Simulation summary

Calculations on a LaSiC₆(001) slab (space group P2/m) with r2SCAN+D4 yield an E_vac − EF of 3.5 eV.
With r2SCAN, we obtain for Co₂Cr₃O₁₂ (space group P2₁/c) a compression modulus of 51 GPa.